Computed values

compound, space group, case, functional, remark, density of states within about 0.4 eV of the Fermi energy [states/eV per atom]
In5Ta6, "P6_3/mmc, #194", -, r²SCAN, -, 0.453
Ti2CGe MAX phase, P63/mmc, "Mo substituting for Ti, 1 in 16", r²SCAN, "doubtful: the average over energy may be far from the value at the Fermi level itself, and can even change the other way", 0.415
Hf2ZrTi2N5, C2/m, "Mo substituting for Ti, 1 in 6", GGA-PBE, -, 0.363
Al5N2P2As, "R3m, #160", "V_N^0 (site 1 of 2), simulation box of 30 atoms", r²SCAN, -, 0.121